MACE-MPA-0 (machine-learned potential) predicts that trigonal Cd1 Hg1 Te3 Zn1 (space group P3m1, trigonal) has a volume of 34.5 Å³/atom. optB86b-vdW+U gives orthorhombic Mo1 O6 W1 (space group Imma, orthorhombic) (remark: doubtful) a mean electron effective mass of 0.25 m_e. PET-OMAD-S (machine-learned potential) gives tetragonal Pb1 S5 Sn4 (space group I4/mmm, tetragonal) a shear modulus (Hill average) of 25.15 GPa, a Young's modulus (Hill average) of 66.15 GPa, an elastic constant C11 of 93.69 GPa, an elastic constant C12 of 69.86 GPa, an elastic constant C13 of 15.61 GPa and an elastic constant C33 of 147.0 GPa. DFT (LDA) gives B5P3As2 (space group R3m) a volume of 12.1 Å³/atom. DFT-PBE gives trigonal Ba1 Cd2 P2 (space group P-3m1, trigonal) (-0.8% biaxial strain in the (0001) plane) (remark: doubtful) a mean electronic relative permittivity of 12.22 and a long-wavelength refractive index (mean over directions) of 3.495. DFT-PBE predicts that orthorhombic Ge2 Ti1 Zr1 (space group Amm2, orthorhombic) (+1.5% uniaxial strain along [100]) has a longest distance from Ge to its first shell of neighbours of 3.246 Å and a mean transverse strain of -0.643 %. vdW-DF predicts that hexagonal Ge1 N2 Zn1 (space group P-6m2, hexagonal) (remark: doubtful) has a density of states within about 0.2 eV of the Fermi level of 0.519 states/eV per atom. DFT-PBE gives rhombohedral C8 Li2 Pd3 S1 (space group R-3m, rhombohedral) (on the lattice of Li2Pd3SO8) a density of states within about 0.4 eV of the Fermi level of 0.621 states/eV per atom.